## InN (indium nitride), silver substitutional on indium
DFT (r2SCAN) results
nearest-neighbour Ag–N distance, charge state +2: 2.03 Å
off-center displacement of Ag (charge state +2): 0.78 Å
nearest-neighbour Ag–N distance, charge state +1: 2.18 Å
off-center displacement of Ag (charge state +1): 0.02 Å

## Al7BN8 [Cm], Ag on Al's site, an ordered alloy, on the 4b site with 4 N neighbours at a mean 1.90 Å
DD-RSH-CAM results
nearest-neighbour Ag–N distance, charge state -1: 2.13 Å
off-center displacement of Ag (charge state -1): 0.24 Å
nearest-neighbour Ag–N distance, charge state -2: 2.20 Å
off-center displacement of Ag (charge state -2): 0.21 Å
nearest-neighbour Ag–N distance, charge state -4: 2.19 Å
off-center displacement of Ag (charge state -4): 0.25 Å